DFT results

Within r²SCAN, Pt<sub>2</sub>Pd<sub>5</sub>Fe<sub>4</sub> (C2/m) is found to have a saturation magnetic polarisation J<sub>s</sub> of 1.14 T and a spin polarization of the density of states at the Fermi level of -55 %.